compound  symmetry  case  theory  remark  surface energy σ [J/m^2]  measured
(11-20) 2H-gallium(III) arsenide surface  -  t_film = 10.0 Å  PBEsol  -  0.6  GaAs (F-43m): surface energy = 0.76 J/m² ((110) face, fracture surface energy)
(100) Ruddlesden-Popper Ba2ZrS4 surface  -  t_film = 12.3 Å  PET-MAD-S 1.6 (machine-learned potential)  -  0.5  -
(11-20) layered LiTiO2 surface  -  t_film = 4.3 Å  LDA  doubtful: it includes the strain energy of another functional's geometry  2.1  -
TiWO5  Pmn21  (100) surface, 9.5 Å film  r2SCAN  doubtful: it includes the strain energy of another functional's geometry  0.9  -